First-principles data

## hexagonal HfVN2 (space group P-6m2, hexagonal), (0001)-plane biaxial strain: -1.2%
PW91 results
N(E) within ~0.2 eV of E_F: 0.390 states/eV per atom
average v_F: 3.393 10⁵ m/s

## HfZr3O8 (space group Pmm2)
DFT-PBE results
remark: doubtful
hole effective mass (harmonic mean over directions): 1.594 m0

## Bi3Ge (space group Cm)
DFT-PBE results
mean distance between the germanium site and the 3 closest atoms: 2.943 Å

## cubic AuCu2Pt (space group F-43m, cubic)
DFT-PBE results
N(E) within ~0.2 eV of E_F: 0.355 states/eV per atom
average v_F: 7.614 10⁵ m/s